Relaxed structures from a DFT study of the reaction H2(g) + CH3* → H* + CH4(g) (exchange with a surface group; the molecule's H atom bonds to the surface group's C atom, and the rest of the molecule stays on the surface) at a surface Al atom on otherwise clean AlSb(110)

They can include metastable forms and reference structures, such as a clean host or a free molecule. Learned potentials proposed many of the starting structures, and made any amorphous part.

A slab (Al30CH18Sb30), relaxed in r2SCAN+rVV10 with the first 24 atoms held:
79
Lattice="13.0637 0 0 0 12.3166 0 0 0 27.5" pbc="T T F"
H 2.177 3.626 6
H 6.532 3.626 6
H 10.886 3.626 6
H 2.177 9.784 6
H 6.532 9.784 6
H 10.886 9.784 6
H 0 0.912 6.114
H 4.355 0.912 6.114
H 8.709 0.912 6.114
H 0 7.071 6.114
H 4.355 7.071 6.114
H 8.709 7.071 6.114
Al 0 0 7.404
Al 4.355 0 7.404
Al 8.709 0 7.404
Sb 2.177 4.619 7.404
Sb 6.532 4.619 7.404
Sb 10.886 4.619 7.404
Al 0 6.158 7.404
Al 4.355 6.158 7.404
Al 8.709 6.158 7.404
Sb 2.177 10.777 7.404
Sb 6.532 10.777 7.404
Sb 10.886 10.777 7.404
Al 2.179 2.993 9.53
Al 6.531 3.006 9.549
Al 10.886 3.001 9.549
Al 6.531 9.158 9.546
Al 10.882 9.158 9.544
Sb 0.001 1.459 9.611
Sb 4.358 1.46 9.609
Sb 8.707 1.468 9.601
Sb 0.004 7.63 9.601
Sb 4.358 7.615 9.618
Sb 8.708 7.619 9.609
Al 2.187 9.16 9.55
Sb 2.184 4.542 11.712
Al 13.056 6.072 11.741
Sb 10.875 10.683 11.749
Sb 6.533 4.522 11.756
Sb 10.881 4.527 11.757
Al 4.372 6.085 11.788
Al 8.702 6.078 11.766
Sb 2.185 10.664 11.772
Sb 6.543 10.671 11.759
Al 0.003 12.212 11.754
Al 4.364 12.216 11.753
Al 8.706 12.242 11.75
Sb 4.394 1.478 13.92
Sb 8.705 1.508 13.908
Sb 13.053 1.479 13.919
Al 2.195 2.965 13.865
Sb 8.694 7.626 13.943
Sb 13.057 7.683 13.886
Al 10.888 3.047 14.01
Al 6.539 3.086 14.03
Sb 4.372 7.571 13.988
Al 2.236 9.17 14.025
Al 6.502 9.179 14.008
Al 10.855 9.201 13.997
Al 12.878 5.694 15.574
Al 4.353 11.755 15.583
Al 8.7 11.792 15.571
Al 13.061 11.751 15.573
Al 8.663 5.617 15.669
Sb 2.232 4.659 15.95
Al 4.576 6.111 16.243
Sb 10.872 10.499 16.348
Sb 6.532 4.289 16.389
Sb 10.847 4.299 16.397
Sb 2.171 10.493 16.364
Sb 6.539 10.501 16.352
H 1.989 3.572 17.239
H 8.876 7.546 17.582
H 3.569 7.868 17.837
H 8.431 7.042 17.912
C 4.404 7.163 17.886
H 5.312 7.742 18.076
H 4.244 6.506 18.746

A slab (Al30CH18Sb30), relaxed in r2SCAN+rVV10 with the first 24 atoms held:
79
Lattice="13.0637 0 0 0 12.3166 0 0 0 27.5" pbc="T T F"
H 2.177 3.626 6
H 6.532 3.626 6
H 10.886 3.626 6
H 2.177 9.784 6
H 6.532 9.784 6
H 10.886 9.784 6
H 0 0.912 6.114
H 4.355 0.912 6.114
H 8.709 0.912 6.114
H 0 7.071 6.114
H 4.355 7.071 6.114
H 8.709 7.071 6.114
Al 0 0 7.404
Al 4.355 0 7.404
Al 8.709 0 7.404
Sb 2.177 4.619 7.404
Sb 6.532 4.619 7.404
Sb 10.886 4.619 7.404
Al 0 6.158 7.404
Al 4.355 6.158 7.404
Al 8.709 6.158 7.404
Sb 2.177 10.777 7.404
Sb 6.532 10.777 7.404
Sb 10.886 10.777 7.404
Al 2.178 2.992 9.53
Al 6.53 3.005 9.548
Al 6.53 9.158 9.546
Al 10.881 9.16 9.546
Sb 4.356 1.459 9.609
Sb 8.706 1.468 9.601
Sb 13.062 1.459 9.61
Al 10.886 3.002 9.55
Sb 0 7.63 9.6
Sb 4.357 7.615 9.618
Sb 8.708 7.619 9.61
Al 2.186 9.16 9.551
Sb 2.184 4.544 11.708
Al 13.056 6.074 11.741
Sb 6.531 4.522 11.754
Sb 10.881 4.528 11.759
Al 4.371 6.086 11.789
Al 8.7 6.078 11.767
Sb 2.18 10.665 11.771
Sb 6.54 10.671 11.758
Sb 10.873 10.681 11.751
Al -0.001 12.214 11.754
Al 4.36 12.215 11.752
Al 8.704 12.24 11.75
Sb 4.392 1.477 13.917
Sb 8.7 1.504 13.909
Sb 13.051 1.482 13.918
Al 2.194 2.966 13.862
Sb 13.057 7.68 13.888
Al 10.882 3.044 14.006
Al 6.537 3.084 14.027
Sb 4.368 7.572 13.986
Sb 8.693 7.625 13.95
Al 2.234 9.173 14.026
Al 6.5 9.178 14.004
Al 10.857 9.199 13.998
Al 12.875 5.69 15.574
Al 0.003 11.753 15.57
Al 4.358 11.756 15.582
Al 8.71 11.782 15.566
Al 8.652 5.602 15.662
Sb 2.228 4.656 15.951
Al 4.567 6.112 16.242
Sb 6.544 10.5 16.349
Sb 10.882 10.498 16.348
Sb 6.519 4.287 16.387
Sb 10.84 4.296 16.398
Sb 2.176 10.497 16.366
H 1.987 3.56 17.233
H 8.418 7.672 17.78
C 4.392 7.16 17.887
H 3.523 7.821 17.867
H 5.277 7.784 18.042
H 8.68 7.13 18.222
H 4.297 6.499 18.753

A slab (Al30CH18Sb30), relaxed in r2SCAN+rVV10 with the first 24 atoms held:
79
Lattice="13.0637 0 0 0 12.3166 0 0 0 27.5" pbc="T T F"
H 2.177 3.626 6
H 6.532 3.626 6
H 10.886 3.626 6
H 2.177 9.784 6
H 6.532 9.784 6
H 10.886 9.784 6
H 0 0.912 6.114
H 4.355 0.912 6.114
H 8.709 0.912 6.114
H 0 7.071 6.114
H 4.355 7.071 6.114
H 8.709 7.071 6.114
Al 0 0 7.404
Al 4.355 0 7.404
Al 8.709 0 7.404
Sb 2.177 4.619 7.404
Sb 6.532 4.619 7.404
Sb 10.886 4.619 7.404
Al 0 6.158 7.404
Al 4.355 6.158 7.404
Al 8.709 6.158 7.404
Sb 2.177 10.777 7.404
Sb 6.532 10.777 7.404
Sb 10.886 10.777 7.404
Al 2.18 2.992 9.529
Al 6.532 3.006 9.55
Al 10.885 3.002 9.55
Al 6.53 9.157 9.545
Al 10.883 9.158 9.544
Sb 0 1.46 9.61
Sb 4.359 1.46 9.609
Sb 8.707 1.468 9.601
Sb 0.004 7.629 9.601
Sb 4.357 7.615 9.619
Sb 8.708 7.619 9.61
Al 2.187 9.16 9.55
Sb 2.186 4.541 11.711
Al 13.057 6.072 11.741
Sb 6.534 4.521 11.758
Sb 10.881 4.527 11.758
Al 4.372 6.085 11.789
Al 8.702 6.079 11.768
Sb 2.184 10.667 11.77
Sb 6.543 10.671 11.757
Sb 10.875 10.681 11.75
Al 0 12.213 11.752
Al 4.365 12.216 11.752
Al 8.706 12.241 11.751
Sb 4.394 1.476 13.92
Sb 8.703 1.505 13.911
Sb 13.051 1.481 13.916
Al 2.194 2.961 13.862
Sb 13.06 7.679 13.881
Al 10.883 3.047 14.011
Al 6.539 3.086 14.034
Sb 4.368 7.575 13.986
Sb 8.697 7.629 13.95
Al 2.233 9.174 14.022
Al 6.501 9.178 14.005
Al 10.862 9.201 14.001
Al 8.661 5.59 15.637
Al 12.885 5.723 15.611
Al 4.362 11.753 15.584
Al 8.706 11.783 15.568
Al 13.061 11.756 15.571
Sb 2.232 4.648 15.942
Al 4.559 6.114 16.241
Sb 6.525 4.301 16.392
Sb 10.847 4.303 16.396
Sb 2.172 10.5 16.361
Sb 6.544 10.494 16.352
Sb 10.878 10.498 16.352
H 1.998 3.571 17.241
H 0.306 7.546 17.488
H 12.882 7.121 17.869
C 4.349 7.159 17.885
H 3.444 7.772 17.862
H 5.199 7.83 18.038
H 4.291 6.497 18.754

A slab (Al30CH18Sb30), relaxed in r2SCAN+rVV10 with the first 24 atoms held:
79
Lattice="13.0637 0 0 0 12.3166 0 0 0 27.5" pbc="T T F"
H 2.177 3.626 6
H 6.532 3.626 6
H 10.886 3.626 6
H 2.177 9.784 6
H 6.532 9.784 6
H 10.886 9.784 6
H 0 0.912 6.114
H 4.355 0.912 6.114
H 8.709 0.912 6.114
H 0 7.071 6.114
H 4.355 7.071 6.114
H 8.709 7.071 6.114
Al 0 0 7.404
Al 4.355 0 7.404
Al 8.709 0 7.404
Sb 2.177 4.619 7.404
Sb 6.532 4.619 7.404
Sb 10.886 4.619 7.404
Al 0 6.158 7.404
Al 4.355 6.158 7.404
Al 8.709 6.158 7.404
Sb 2.177 10.777 7.404
Sb 6.532 10.777 7.404
Sb 10.886 10.777 7.404
Al 2.18 2.992 9.529
Al 6.532 3.006 9.549
Al 10.885 3.001 9.549
Al 6.531 9.157 9.546
Al 10.883 9.159 9.545
Sb 0 1.46 9.61
Sb 4.359 1.46 9.609
Sb 8.707 1.468 9.602
Sb 0.004 7.629 9.6
Sb 4.358 7.614 9.619
Sb 8.708 7.619 9.61
Al 2.187 9.16 9.551
Sb 2.186 4.541 11.71
Al 13.058 6.072 11.74
Sb 6.536 4.52 11.758
Sb 10.882 4.526 11.758
Al 4.374 6.083 11.789
Al 8.703 6.078 11.768
Sb 2.184 10.668 11.77
Sb 6.542 10.671 11.757
Sb 10.875 10.683 11.75
Al 0.001 12.214 11.753
Al 4.365 12.217 11.752
Al 8.704 12.241 11.752
Sb 4.394 1.478 13.92
Sb 8.703 1.505 13.913
Sb 13.053 1.479 13.92
Al 2.195 2.962 13.862
Sb 8.697 7.63 13.949
Sb 13.061 7.678 13.88
Al 10.884 3.045 14.011
Al 6.539 3.087 14.036
Sb 4.368 7.574 13.986
Al 2.234 9.173 14.021
Al 6.5 9.177 14.005
Al 10.864 9.2 13.998
Al 8.659 5.591 15.636
Al 12.881 5.72 15.606
Al 0.007 11.751 15.574
Al 4.365 11.752 15.582
Al 8.712 11.781 15.569
Sb 2.234 4.654 15.941
Al 4.557 6.132 16.255
Sb 6.519 4.308 16.391
Sb 10.844 4.302 16.395
Sb 2.181 10.492 16.364
Sb 6.549 10.494 16.351
Sb 10.884 10.495 16.35
H 1.998 3.58 17.243
H 0.452 7.285 17.649
H 4.426 8.267 17.694
H 12.778 7.357 17.758
C 4.372 7.195 17.898
H 3.42 7.004 18.399
H 5.171 6.955 18.606

A slab (Al30H14Sb30), relaxed in r2SCAN+rVV10 with the first 24 atoms held:
74
Lattice="13.0637 0 0 0 12.3166 0 0 0 27.5" pbc="T T F"
H 2.177 3.626 6
H 6.532 3.626 6
H 10.886 3.626 6
H 2.177 9.784 6
H 6.532 9.784 6
H 10.886 9.784 6
H 0 0.912 6.114
H 4.355 0.912 6.114
H 8.709 0.912 6.114
H 0 7.071 6.114
H 4.355 7.071 6.114
H 8.709 7.071 6.114
Al 0 0 7.404
Al 4.355 0 7.404
Al 8.709 0 7.404
Sb 2.177 4.619 7.404
Sb 6.532 4.619 7.404
Sb 10.886 4.619 7.404
Al 0 6.158 7.404
Al 4.355 6.158 7.404
Al 8.709 6.158 7.404
Sb 2.177 10.777 7.404
Sb 6.532 10.777 7.404
Sb 10.886 10.777 7.404
Al 2.178 2.989 9.526
Al 10.891 2.999 9.549
Al 6.545 9.162 9.548
Al 10.873 9.16 9.547
Sb 0.002 1.454 9.613
Sb 4.355 1.455 9.612
Sb 8.709 1.473 9.599
Al 6.529 3.003 9.551
Sb 4.36 7.631 9.603
Sb 8.709 7.609 9.614
Sb 13.059 7.631 9.603
Al 2.178 9.161 9.551
Sb 2.178 4.546 11.703
Al 4.376 6.069 11.743
Al 13.039 6.068 11.74
Sb 6.543 4.519 11.759
Sb 10.875 4.515 11.757
Al 8.711 6.083 11.785
Sb 2.179 10.663 11.774
Sb 6.551 10.686 11.753
Sb 10.867 10.681 11.755
Al 4.362 12.213 11.759
Al 13.056 12.21 11.759
Al 8.712 12.262 11.758
Al 2.176 2.928 13.826
Sb 4.395 1.477 13.924
Sb 8.709 1.518 13.933
Sb 13.023 1.474 13.925
Sb 4.391 7.667 13.893
Sb 13.026 7.667 13.892
Al 6.539 3.093 14.046
Al 10.877 3.089 14.046
Sb 8.708 7.547 13.982
Al 2.176 9.177 14.033
Al 6.61 9.188 13.994
Al 10.806 9.185 13.998
Al 4.64 5.701 15.61
Al 12.784 5.703 15.609
Al 4.369 11.741 15.573
Al 13.057 11.739 15.575
Al 8.713 11.778 15.584
Sb 2.176 4.661 15.909
Al 8.71 6.007 16.195
Sb 6.614 4.283 16.434
Sb 10.805 4.289 16.431
Sb 2.182 10.485 16.367
Sb 6.545 10.478 16.352
Sb 10.878 10.48 16.355
H 2.165 3.575 17.216
H 8.705 6.992 17.444

A slab (Al30H14Sb30), relaxed in r2SCAN+rVV10 with the first 24 atoms held:
74
Lattice="13.0637 0 0 0 12.3166 0 0 0 27.5" pbc="T T F"
H 2.177 3.626 6
H 6.532 3.626 6
H 10.886 3.626 6
H 2.177 9.784 6
H 6.532 9.784 6
H 10.886 9.784 6
H 0 0.912 6.114
H 4.355 0.912 6.114
H 8.709 0.912 6.114
H 0 7.071 6.114
H 4.355 7.071 6.114
H 8.709 7.071 6.114
Al 0 0 7.404
Al 4.355 0 7.404
Al 8.709 0 7.404
Sb 2.177 4.619 7.404
Sb 6.532 4.619 7.404
Sb 10.886 4.619 7.404
Al 0 6.158 7.404
Al 4.355 6.158 7.404
Al 8.709 6.158 7.404
Sb 2.177 10.777 7.404
Sb 6.532 10.777 7.404
Sb 10.886 10.777 7.404
Al 2.177 2.991 9.529
Al 6.53 3.004 9.549
Al 10.886 3.001 9.549
Al 6.531 9.159 9.547
Al 10.881 9.161 9.547
Sb 4.357 1.459 9.61
Sb 8.707 1.468 9.602
Sb 13.061 1.459 9.61
Sb 0.001 7.63 9.601
Sb 4.357 7.617 9.614
Sb 8.709 7.619 9.61
Al 2.185 9.161 9.551
Sb 2.183 4.539 11.71
Al 13.055 6.07 11.74
Sb 6.533 4.518 11.757
Sb 10.882 4.521 11.761
Al 4.371 6.079 11.776
Al 8.703 6.075 11.765
Sb 2.18 10.67 11.77
Sb 6.541 10.675 11.756
Sb 10.872 10.685 11.751
Al -0.001 12.217 11.756
Al 4.362 12.22 11.757
Al 8.703 12.245 11.755
Sb 4.394 1.475 13.929
Sb 8.697 1.5 13.923
Sb 13.055 1.475 13.928
Al 2.196 2.965 13.868
Sb 8.694 7.628 13.944
Sb 13.054 7.681 13.882
Al 10.883 3.037 14.012
Al 6.537 3.089 14.04
Sb 4.366 7.584 13.955
Al 2.228 9.176 14.023
Al 6.502 9.182 14.002
Al 10.856 9.203 13.998
Al 8.66 5.595 15.635
Al 12.869 5.7 15.577
Al 0.011 11.738 15.578
Al 4.361 11.743 15.588
Al 8.703 11.766 15.574
Sb 2.227 4.668 15.948
Al 4.561 6.12 16.191
Sb 6.52 4.314 16.4
Sb 10.84 4.297 16.4
Sb 2.183 10.473 16.373
Sb 6.54 10.475 16.36
Sb 10.882 10.489 16.352
H 2.007 3.586 17.244
H 4.381 7.028 17.48
